Calculated properties

Compound	Symmetry	Case	Method	Remark	Result
the reaction 4 RhAl(s) + Rh(acac)3(g) → 2 Al2O3(s) + 5 Rh(s) + 39/4 C(s) + 21/4 CH4(g)	-	acac: acetylacetonate	rev-vdW-DF2	this method missed its lab check, putting depositions too far uphill	ΔE_elec of reaction -16.10 eV; reaction free energy at 200 °C with each gas at 1 bar -18.18 eV; reaction free energy at 300 °C with each gas at 1 bar -18.53 eV; reaction free energy at 400 °C with each gas at 1 bar -18.85 eV
a-In-Zn-O (cation ratio In:Zn = 1:1)	-	In atom (bonded to 5 O at 2.07 to 2.25 Å), defect-free, quenched sample 4	r2SCAN	such values missed their lab check, which had only other elements; a learned potential made the glass	¹¹⁵In quadrupole coupling C_Q (eQV_zz/h) 180 MHz; electric-field-gradient (EFG) asymmetry η 0.50
LuGe2	Cmcm, #63	averaged over orientations, single crystal with fully diffuse surfaces	RPBE + a Boltzmann size-effect model	not checked against measurements; its bulk resistivity comes from a calculation that missed its lab check	295 K resistivity of a square nanowire, 5 nm × 5 nm cross-section 55.5 uOhm cm; 295 K resistivity of a square nanowire, 10 nm × 10 nm cross-section 40.3 uOhm cm; 295 K resistivity of a square nanowire, 20 nm × 20 nm cross-section 32.9 uOhm cm; 295 K resistivity of a square nanowire, 50 nm × 50 nm cross-section 28.8 uOhm cm
CCHCHCHO* → CCHCCHO* + H* on Mo(321)	-	-	harmonic transition-state theory on RPBE//rev-vdW-DF2	-	log10 of the forward rate coefficient in s⁻¹ at 200 °C 11.3; log10 of the forward rate coefficient in s⁻¹ at 300 °C 11.7; log10 of the forward rate coefficient in s⁻¹ at 400 °C 12.0; log10 of the reverse reaction rate per site in s⁻¹ at unit coverages and 300 °C 4.1
non-polar Pbcn phase of Hf0.5Zr0.5O2 with 3.12% of the cations replaced by Zn and 1.56% of the O sites vacant for charge compensation	-	stress-free, one quasi-random Zr16Hf15ZnO63 cell	r2SCAN	not checked against measurements	calculated VBM–CBM gap (counting any defect levels) 4.04 eV
gas-phase dissociative ionization e⁻ + TiCp(OMe) → Ti(OMe)⁺ + Cp + 2 e⁻	-	-	B2GP-PLYP-D3(BJ)//ωB97X-D3(BJ)	not checked against measurements	thermochemical threshold E_th(0 K) 10.71 eV
diamond cubic Si	-	substitutional Sn complexed with substitutional N, charge 0, spin 1/2, about C3v symmetry, nucleus: Si with 4 Si at 2.35 to 2.37 Å, 7.63 Å from the atom with the most spin, mean of 3 alike	PBEsol on HSE06 geometries	-	Voronoi spin population of the atom 0.007 electrons
interstitial Rh in amorphous W36Si14N50	-	relaxed from the largest voids, mean over sites	r2SCAN	a learned potential made the glass	Rh Bader charge in the transition state for the lowest-barrier migration hop 0.01 e; QTAIM atomic volume of Rh at the saddle point of the hop with the smallest migration barrier 18.5 Å³; magnetic moment of Rh at the saddle point of the jump with the lowest migration barrier 0.1 Bohr magnetons; nearest-neighbor distance of Rh at the saddle point of the lowest-barrier hop 2.07 angstrom
amorphous SiO2 with 4.1 OH/nm²	-	reaction O-[C3H9Si]* + MoO2Cl2 → O-MoOCl2(O[C3H9Si])* at a full inhibitor layer of (dimethylamino)trimethylsilane (bound by SiMe3(NMe2) + H* → SiC3H9* + C2H7N; 2.8 per nm²), 1.45 nm² cell, gas at 10 Pa	transition-state theory on ωB97M-V//r2SCAN+rVV10	not checked against measurements; an unconfirmed saddle; one patch of a glass that a learned potential made; the product can fall back, so it assumes a further step that takes 1 s; the slab has a lower form; with estimated vibrations	log10(r_net / s⁻¹) per site at 250 °C, competing reactions neglected -11.6; log10(r_net / s⁻¹) per site at 400 °C, competing reactions neglected -12.0; log10(r_net / s⁻¹) per site at 550 °C, competing reactions neglected -12.4
zinc-blende Ge0.5Si0.5	-	Ca substituting for Si, ordered model, charge -2, Ca relaxed off the site, no free-carrier scattering	PBEsol (partly with r2SCAN force constants) + T-matrix and Boltzmann transport	the same calculation in r2SCAN missed its lab check on dopants that give free carriers; from a small supercell, whose images affect the defect strongly; the real, disordered material conducts heat much less well; rough, as an atom is too loosely held to be harmonic	defect density threshold for 10% suppression of κ_ph at T = 300 K 1e+18 cm⁻³; defect density threshold for 50% suppression of κ_ph at T = 300 K 2e+19 cm⁻³
two-atom system of uncharged Si and Co in free space	-	lowest electronic state found, head-on collision, by centre-of-mass energy	scalar-relativistic LDA	not checked against measurements	distance of closest approach r_0 at E = 1 eV 1.472 angstrom; distance of closest approach r_0 at E = 3 eV 1.411 angstrom; distance of closest approach r_0 at E = 10 eV 1.274 angstrom; distance of closest approach r_0 at E = 30 eV 1.089 angstrom; distance of closest approach r_0 at E = 100 eV 0.870 angstrom; distance of closest approach r_0 at E = 300 eV 0.668 angstrom
fourth transition state in the aqueous cleavage of the Si-O bond of SiF3-OSiH3 (a cluster model of SiO2) by water (helped by HF)	-	3 further explicit waters, etchant at 1 mol/L, associative path; at this point: Si-O breaks	B3LYP-D4/C-PCM	-	Si–O distance to the leaving group 2.534 angstrom; absolute value of the imaginary frequency 48 cm^-1